Within r2SCAN meta-GGA, rhombohedral PuNp3Na3S8 (space group No. 166) is found to have a current spin polarisation P of 100 %.
CePuBr5 (space group P21/m) was studied in r2SCAN+rVV10, where its current spin polarisation P equals 100 %.